Simulation summary

Compound	Symmetry	System	Method	Remark	Result
SrCuSb2	P4/nmm, No. 129	-	OFR2	-	N(E) within ~0.2 eV of E_F 0.464 states/eV per atom
La3SnC2	I4/mmm	-	DFT-r2SCAN	-	N(E) within ~0.2 eV of E_F 0.311 states/eV per atom
LiNa2F6	P321	-	DFT-r2SCAN	doubtful: a missing or small moment may come from starting with too little spin, or none	N(E) within ~0.2 eV of E_F 1.752 states/eV per atom
OsSe4	C2/m, No. 12	-	SCAN	-	N(E) within ~0.2 eV of E_F 0.262 states/eV per atom
Zr6PdSe2	P-62m, No. 189	at 15 gigapascals	vdW-DF3-opt2	-	N(E) within ~0.2 eV of E_F 0.556 states/eV per atom
orthorhombic Cu3Ge	-	under biaxial strain of +2% in the (001) plane	DFT-PBEsol	-	N(E) within ~0.2 eV of E_F 0.262 states/eV per atom; energy difference ΔE with respect to the unstrained lattice 5.013 meV atom⁻¹; mean biaxial stress (tension positive) 3.413 GPa
Nb3Cr5	Cmmm	on the lattice of V3Cr5	DFT-PBEsol	-	N(E) within ~0.2 eV of E_F 0.647 states/eV per atom
Nb3W5	Im-3m	-3.6% biaxial strain in the (001) plane, other dimensions held	DFT-r2SCAN	-	N(E) within ~0.2 eV of E_F 0.421 states/eV per atom; energy difference ΔE with respect to the unstrained lattice 89.08 meV atom⁻¹; mean biaxial stress (tension positive) -26.02 GPa